Simulation summary

With v2-sregTM, we obtain for Mg<sub>3</sub>Mn<sub>3</sub>Se<sub>4</sub>Te<sub>2</sub> [P3m1] (+3% biaxial strain in the (0001) plane) (remark: not the ground state) a largest on-site spin moment of 4.427 Bohr magnetons.
With DFT-PBEsol, we obtain for ilmenite-type NaMnCl<sub>3</sub> (+3% biaxial strain in the (11-20) plane, other dimensions held) a largest on-site spin moment of 4.467 Bohr magnetons, an E<sub>strain</sub> of 7.762 meV atom⁻¹ and a mean in-plane normal stress in the tension-positive convention of 1.690 GPa.
Calculations on NaRuF6 [P312] with DFT (LDA) yield a largest on-site spin moment of 2.025 Bohr magnetons.
Calculations on Rb<sub>2</sub>VF<sub>4</sub> [I4/mmm] (-1% biaxial strain in the (001) plane) with EV93 yield a largest on-site spin moment of 2.689 Bohr magnetons.
Calculations on Ba<sub>3</sub>VSe<sub>5</sub> [I4/mcm] with EV93 yield a largest on-site spin moment of 1.072 Bohr magnetons.
With PBEsol+SOC, we obtain for Li<sub>3</sub>UO<sub>4</sub> [I4/mmm] (+3% uniaxial strain along [100], other dimensions held) a largest on-site spin moment of 0.891 Bohr magnetons and a magnitude of the largest atomic orbital magnetic moment of 1.185 Bohr magnetons.
With DFT (LDA), we obtain for Rb<sub>2</sub>CrF<sub>5</sub> [P4/mmm] a largest on-site spin moment of 2.923 Bohr magnetons.
Calculations on MgCuZn<sub>3</sub>O<sub>5</sub> [Imm2] with HISS yield a largest on-site spin moment of 0.842 Bohr magnetons.
With TASK, we obtain for NiY<sub>2</sub>SiO<sub>6</sub> [R-3] a largest on-site spin moment of 1.720 Bohr magnetons.
With hybrid DFT (HSE06), we obtain for AgCuF<sub>6</sub> [R-3] a largest on-site spin moment of 1.250 Bohr magnetons.
With hybrid DFT (HSE06), we obtain for ZrVS<sub>3</sub>Se [P3m1] a largest on-site spin moment of 1.255 Bohr magnetons.
Calculations on VMnF<sub>6</sub> [R-3] with DFT (r2SCAN) (remark: not the ground state) yield a largest on-site spin moment of 4.358 Bohr magnetons.
Calculations on Ce<sub>6</sub>IrO<sub>12</sub> [R-3] with DFT (r2SCAN) yield a largest on-site spin moment of 0.494 Bohr magnetons.
With DFT (r2SCAN), we obtain for Ba<sub>2</sub>RuGaO<sub>6</sub> [Fm-3m] (remark: not the ground state) a largest on-site spin moment of 1.712 Bohr magnetons.
With TPSSh, we obtain for Rb2VMnF6 [Fm-3m] a largest on-site spin moment of 4.623 Bohr magnetons.
Calculations on MnInGaTe4 [I-4] with M05-2X (remark: not the ground state) yield a largest on-site spin moment of 4.521 Bohr magnetons.